First-principles data

According to DFT-PBEsol, a neutral vacancy on the La sublattice (V_La) (14-fold site) in SnZn2La5 (I4/mcm, No. 140) (32-atom host supercell) has a density of states within about 0.4 eV of the Fermi level of 1.276 states/eV per atom.

According to mBEEF, a neutral vacancy on the Ag sublattice (V_Ag) (12-fold site) in ZnAg5Mg (P4/mmm, No. 123) (28-atom host supercell) has a density of states within about 0.4 eV of the Fermi level of 0.308 states/eV per atom.